Simulation summary

amorphous SiO<sub>2</sub> with a surface OH concentration of 4.1 × 10¹⁴ cm⁻², etch step (*O)2Si(OH)2 + HF(g) + NH3(g) → (*O)SiF(OH)2 + *OH + NH3(g) (HF breaking the Si-O back bond, with NH3 as the proton's relay), at one SiO₄ unit with initial-state Si–O distances of 1.60, 1.63, 1.64 and 1.64 Å, lateral cell area 1.45 nm² / ωB97M-V//r²SCAN+rVV10 (remark: not checked against measurements; a better way to the gas may need less; one patch of a glass that a learned potential made; one site of one small amorphous model; the surface is metastable, as it has a lower form) / desorption energy (E<sub>des</sub>) of the gas-phase product 0.67 eV